| compound | space group | system | theory | remark | result |
|---|---|---|---|---|---|
| the gas-phase reaction NbBr5 + H2O → NbBr4(OH) + HBr | - | - | r2SCAN-D4//PBE0-D3(BJ) | not checked against measurements; the barrier from the reactants' complex may be much higher | single-step enthalpy barrier at 298 K from separated reactants 8.5 kJ/mol |
| anatase polymorph of TiO2 doped substitutionally with 1 Sc (for Ti) and interstitially with 1 Li per 8 formula units | - | lowest-energy configuration found, zero stress, space group P1 | r2SCAN+rVV10 | not checked against measurements | mean distance between titanium and its coordinating neighbours 1.949 Å; effective coordination number (ECN) of titanium 5.9; mean distance between scandium and its coordinating neighbours 2.065 Å; effective coordination number (ECN) of scandium 5.9; mean distance between lithium and its coordinating neighbours 1.958 Å; effective coordination number (ECN) of lithium 4.7 |
| Ru (0001), bare | - | tetrakis(ethylmethylamido)hafnium adsorbed on a full inhibitor layer of butanethiol (bound by BuSH → C4H9S* + ½ H2; 5.7 per nm²), less one molecule per cell,, 1.57 nm² of surface per supercell | transition-state theory on optB88-vdW//r2SCAN+rVV10 | not checked against measurements; with estimated vibrations | 150 °C rate constant for desorption as the intact molecule, as log10(k/s⁻¹) 9.7; 250 °C rate constant for desorption as the intact molecule, as log10(k/s⁻¹) 11.8 |
| CuAu-type GaInAs2 | - | S atom occupying an As lattice site, In and Ga in alternate (001) planes (the real alloy is mostly random), charge +1, atom: As with 2 Ga at 2.48 Å and 2 In at 2.61 to 2.64 Å, 4.1 Å from the defect | r²SCAN | - | As Bader charge q (ground state) -0.69 e; Δq_Bader(As) relative to the pristine bulk 0.00 e |
| baddeleyite-type HfO2 | - | Cu interstitial, μ_tot(q = +3) = 0 μB, μ_tot(q = +2) = 1 μB | DD-r2SCAN | the host also self-traps holes; such barriers missed their lab check, and real ones can be far lower | classical thermal barrier for hole capture from the 1D configuration-coordinate model, starting charge state +2 0.01 eV; Marcus barrier for hole capture in charge state +2 0.01 eV |
| initially bare a-InGaZnO4 with 1.7 HCl adsorbed per nm² | - | removal of one surface atom as H2O(g), periodic surface cell, 1.16 nm² in area | RPBE//r2SCAN+rVV10 | not checked against measurements; a rebuilt layer, which a real surface needn't reach; an upper bound; one patch of a glass that a learned potential made | E_rem, lowest value among the sites found, any ligands sourced from the surface 1.60 eV |
| amorphous TiSi with one Ti atom replaced by Na | - | averaged over sites | PBEsol on r2SCAN geometries | not checked against measurements; a learned potential made the glass; only 2 sites gave a value; sites were chosen for an easy hop of the host's atom | ΔE‡ for the hop into a neighboring Ti vacancy 0.41 eV |
| neutral Cu atom interacting with a neutral Bi atom in vacuum | - | lowest-energy state found, classical scattering from the repulsive branch, as a function of c.m. collision energy | scalar-relativistic CCSD(T) | not checked against measurements | elastic momentum-transfer cross section Q_m at 100 eV 4.74 Å²; elastic momentum-transfer cross section Q_m at 300 eV 3.10 Å² |
| N2H4 adsorbed on Rh(111) precovered with 4.0 Cl per nm² | - | 1.01 nm² cell | optB88-vdW//rev-vdW-DF2 | the same calculation in rev-vdW-DF2 missed its lab check on clean surfaces | adsorption energy ΔE_ads (exothermic negative) -1.64 eV; ΔE_ads relative to the clean surface (positive = weaker adsorption) -0.12 eV |
| gaseous MoCl4I⁻ | - | triplet, anion of: tetrachloroiodomolybdenum | r2SCAN-D4//ωB97X-D3(BJ) | the singlet is spin-contaminated, so the true gap is probably about twice this | singlet–triplet splitting ΔE_ST (singlet minus triplet, no ZPE) 0.37 eV |
| diamond cubic Si | Fd-3m | Sn on Si's site next to interstitial H, charge 0, spin 1/2, about C3v symmetry, nucleus: Si with 3 Si at 2.34 to 2.35 Å and 1 Sn at 2.55 Å, 2.55 Å from the atom with the most spin, mean of 3 alike | DD-PBE0 on HSE06 geometries | this charge is never the stable one; sensitive to the k-mesh; the isotropic part lacks core polarization | ²⁹Si isotropic hyperfine coupling constant -3.35 MHz; ²⁹Si dipolar hyperfine coupling T (A∥ = a_iso + 2T) -3.83 MHz |
| Si,Ti-codoped polar orthorhombic HfO2 (Pca2₁) with 3.12% Si and 3.12% Ti on the cation sites | - | zero stress, single Hf30SiTiO64 SQS, single domain, axis 1 ∥ long axis, axis 3 ∥ P (fluorite reference) | HSE | not checked against measurements | elastic modulus C44 91 GPa; elastic modulus C55 57 GPa; elastic modulus C66 112 GPa |
| amorphous In-Ga-Zn oxide (In:Ga:Zn = 2:2:1) | - | Ga atom (bonded to 5 O; 3.80 Å from the defect) at interstitial H (charge -1; as H on metal; nearest metals Ga at 1.7 Å, Zn at 1.7 Å, In at 3.0 Å, Ga at 3.0 Å and In at 3.2 Å) | HSE06 on r2SCAN geometries | such values missed their lab check; a learned potential made the glass; usually not the lowest form at this charge; includes a lasting rearrangement of the glass | nuclear quadrupole coupling constant C_Q of ⁷¹Ga -10.7 MHz |
| first transition state in the aqueous cleavage of the Ge-H bond of Ge(GeH3)2F-H (a cluster model of germanium) by HF | - | 3 further explicit waters, etchant at 1 mol/L, associative path; at this point: Ge-F forms and 2 H transfers | ωB97M-V/SMD//B3LYP-D4 | - | Wiberg bond order (WBO) of the germanium–hydrogen bond to the leaving group 0.94; IAO net charge q(Ge) of the central atom 0.63 e; IAO partial charge of the leaving hydrogen atom -0.09 e; Ge-F Wiberg bond order (forming bond) 0.18 |
| ZnEt2 adsorbed on bare β-Mo2N(001) | - | coverage 0.69 per nm², intact | r2SCAN+rVV10 | the surface is metastable, as it has a lower form; at best metastable, as a reacted form is lower in r2SCAN+rVV10 | shortest bond from adsorbate Zn to surface Mo 2.62 Å; shortest bond from adsorbate C to surface Mo 2.57 Å; largest Δd(Zn-C) on adsorption 0.105 Å; largest Δd(C-H) on adsorption 0.018 Å |
| orthorhombic ZrSi2 | Cmcm, #63 | Ge atom occupying a Si lattice site, 4c silicon site, first neighbor another silicon atom 2.39 Å away | RPBE + defect scattering theory | not checked against measurements | direction-averaged residual resistivity per atomic percent in the dilute limit 0.304 μΩ cm per at.% |